DFT results

Crystal & Space group & System & Functional & Remark & Result & experiment \\
\hline
CaFI & P6₃/mmc, #194 & (11-20)-oriented surface, 11.0 Å thick film & HSE06@PBE & - & calculated band gap 4.72 eV & - \\
MoSSe & P6₃mc, #186 & isolated sheet, 3L & LDA & doubtful & electron affinity 3.69 eV & - \\
In₃Ga₃Se₅Te & Cm, #8 & - & MACE-MPA-0+D3(BJ) (machine-learned potential) & - & lowest optical phonon at the zone centre (negative if imaginary) 45.06 cm⁻¹ & - \\
LaNi₂Si & R-3m, #166 & - & LDA & doubtful: it includes the strain energy of another functional's geometry & energy of formation -0.67 eV/atom & - \\
C15 YIr2 & Fd-3m & Hf substituting for Y, 1 in 8 & PET-MAD-S 1.6 (machine-learned potential) & - & substitution energy 0.53 eV & - \\
kyanite (Al2SiO5) & P-1 & - & r2SCAN+D4 & - & calculated widest gap near the Fermi level 6.638 eV; calculated gap between filled and empty levels 6.638 eV & band gap = 9.4 eV (kyanite, 300 K, normal-incidence specular reflectance) \\
HfWCN & P3m1, #156 & neutral vacancy on the nitrogen sublattice, simulation box of 36 atoms & LAK & - & density of states within about 0.4 eV of the Fermi level 0.389 states/eV per atom & - \\
Hf₃TiC₂N₂ & R3m, #160 & neutral vacancy on the hafnium sublattice (site 3 of 3), 32-atom cell, chemical potentials of the pure elements & r2SCAN & - & defect formation energy 5.15 eV & - \\
LaNiGa₂ & Cmmm, #65 & (100)-oriented surface, 6.4 Å thick film & PBE & - & surface energy 1.13 J/m2 & - \\
Al₄PAs₂Sb & P3m1, #156 & - & PBE & - & mean electron mass 0.17 m_e & - \\
rutile MgF₂ & - & (001)-oriented surface, 4.5 Å thick film & PW91 & - & electron affinity 1.90 eV & - \\
Hf₃Ti₂N₅ & C2/m, #12 & - & PBE & - & calculated band gap 0.00 eV & - \\
W₃S₄Se₂ & - & substitutional antimony impurity at the selenium site in a sheet, with 25% antimony & PBEsol & doubtful & work function 5.69 eV & - \\
Zn₂HfSnO₆ & R3, #146 & neutral vacancy on the zinc sublattice (site 2 of 2), simulation box of 40 atoms & r2SCAN & - & net spin moment of the cell 2 μB; largest spin moment on one atom 0.240 μB & - \\
TiGeO4 & Pnc2 & - & PET-MAD-S 1.6 (machine-learned potential) & - & volume 9.7 Å³/atom & - \\
Ag₂NiSn & - & (100)-oriented film, slab thickness of about 9 Å, surface indexed in the ordered cell & PBEsol & - & calculated band gap 0.00 eV & - \\
Hf₂N₂IBr & - & substitutional selenium impurity at the bromine site in a sheet, 1 of 4 replaced & PBE & - & lattice constant a 3.648 Å; height between the outermost atoms 6.867 Å; mean distance from the doped site to its 6 nearest neighbours 2.983 Å; change in area per atom -1.063 % & - \\
Rb₂MnF₄ & Fmmm, #69 & substitutional gold impurity at the manganese site, 1 of 4 replaced & PBEsol & - & net spin moment of the cell 3.999 μB; largest spin moment on one atom 4.483 μB & - \\
Ni4InSb & P-6m2 & - & PBE & - & elastic constant C33 265.1 GPa; elastic constant C44 19.67 GPa & - \\
GeSiO₄ & Cmmm, #65 & substitutional chlorine impurity at the oxygen site (next to 1 Ge and 2 Si), 1 of 16 replaced & PBE & doubtful: the moment doesn't fit the electron count, so bands are partly filled on this k-mesh & net spin moment of the cell 0.525 μB; largest spin moment on one atom 0.139 μB & - \\
Zn3InAlO6 & R3m & neutral O interstitial, 33-atom cell & HSE06@PBE & - & calculated widest gap near the Fermi level 2.825 eV; calculated gap between filled and empty levels 2.825 eV & - \\
Li₂PbMgP₂O₈ & P-3, #147 & substitutional nitrogen impurity at the oxygen site (2-fold site), with 12.5% nitrogen & PBE & - & net spin moment of the cell 1 μB; largest spin moment on one atom 0.510 μB & - \\
Mo3Se2STe3 & - & sheet & MACE-MPA-0 (machine-learned potential) & - & energy of formation -0.50 eV/atom & - \\
W₂SSe₃ & P3m1, #156 & substitutional bismuth impurity at the sulfur site, 1 of 4 replaced & PBE+D3(BJ) & - & lattice constant a 3.263 Å; lattice constant c 12.99 Å; mean distance from the doped site to its 3 nearest neighbours 2.859 Å; change in volume per atom 3.838 % & - \\